Relaxed structures from a DFT study of the gas-phase ligand exchange RuCl4 + Zn(C2H5)2 → Ru(C2H5)Cl3 + Zn(C2H5)Cl

They can include metastable forms and fragments. Learned potentials proposed many of the starting structures.

The products' complex (4 C, 4 Cl, 10 H, 1 Ru and 1 Zn atoms, singlet), relaxed in ωB97X-D3(BJ):
20
pbc="F F F"
Ru 1.108 1.164 0.12
Cl 3.154 1 1.057
Cl 0.116 0.593 2.086
Cl 0.793 -0.892 -0.824
Cl -1.215 1.483 -0.663
Zn -1.398 -0.527 0.454
C -2.529 -2.066 0.891
H -3.269 -2.21 0.086
H -3.109 -1.825 1.799
C -1.714 -3.349 1.105
H -1.143 -3.626 0.203
H -0.982 -3.237 1.923
H -2.355 -4.211 1.36
C 1.284 2.949 -0.771
H 0.373 3.442 -1.12
H 1.85 3.532 -0.027
C 2.086 2.177 -1.748
H 3.154 2.432 -1.765
H 1.629 2.105 -2.743
H 2.164 1.069 -1.425
